Simulation summary

an isolated pair of neutral Li and Cu atoms, lowest electronic state found, spin-unrestricted | scalar-relativistic LDA (remark: unlike r2SCAN's) | net number of unpaired spins (0.25 Å apart) 0.00 | net number of unpaired spins (0.3 Å apart) 0.00 | net number of unpaired spins (0.35 Å apart) 0.00 | net number of unpaired spins (0.4 Å apart) 0.00 | net number of unpaired spins (0.45 Å apart) 0.00 | net number of unpaired spins (0.5 Å apart) 0.00
an isolated pair of neutral Kr and Ba atoms, lowest electronic state found, spin-unrestricted | scalar-relativistic ωB97M-V (remark: unlike r2SCAN's) | net number of unpaired spins (1.3 Å apart) 2 | net number of unpaired spins (1.6 Å apart) 0.00